transition-state theory on r2SCAN+rVV10 gives Mo(CO)6 adsorbed on a full inhibitor layer of acetylacetone (enol) (bound by Hacac → C5H7O2* + ½ H2; 2.7 per nm²), less one molecule per cell, on bare W(110) (1.48 nm² cell) (remark: not checked against measurements; the adsorbed molecule has taken so much charge that it has all but reacted; with estimated vibrations) an Arrhenius E_a for molecular desorption at 250 °C of 5.49 eV, a log10(ν_des / s⁻¹) for desorption of the intact molecule at 250 °C of 19.5, a log10 of the molecular desorption rate constant in s⁻¹ at 150 °C of -45.9, a log10 of the molecular desorption rate constant in s⁻¹ at 250 °C of -33.4 and a log10 of the molecular desorption rate constant in s⁻¹ at 350 °C of -24.9. transition-state theory on ωB97M-V//r2SCAN+rVV10 predicts that acetone adsorbed on a-SiO₂ (4.1 OH/nm²) (cell footprint 1.45 nm²) (remark: not checked against measurements; one patch of a glass that a learned potential made; the slab has a lower form) has an Arrhenius E_a for molecular desorption at 250 °C of 1.04 eV, a log10 of the molecular desorption rate constant in s⁻¹ at 150 °C of 5.1, a log10 of the molecular desorption rate constant in s⁻¹ at 250 °C of 7.5, a log10 of the molecular desorption rate constant in s⁻¹ at 350 °C of 9.1 and a log10 of the molecular desorption rate constant in s⁻¹ at 450 °C of 10.3. transition-state theory on ωB97M-V//r2SCAN+rVV10 predicts that tricarbonyl(trimethylenemethane)ruthenium adsorbed on a full inhibitor layer of 1,2,4-triazole (bound by triazole + NH2* → C2H2N3* + NH3; 3.4 per nm²), less one molecule per cell, on amorphous Si₃N₄, surface groups: 4.3 NH₂/nm² + 4.3 NH/nm² (cell footprint 1.16 nm²) (remark: not checked against measurements; one patch of a glass that a learned potential made; the slab has a lower form; with estimated vibrations) has an Arrhenius E_a for molecular desorption at 250 °C of 0.75 eV, a log10 of the molecular desorption rate constant in s⁻¹ at 150 °C of 8.6, a log10 of the molecular desorption rate constant in s⁻¹ at 250 °C of 10.4 and a log10 of the molecular desorption rate constant in s⁻¹ at 350 °C of 11.5.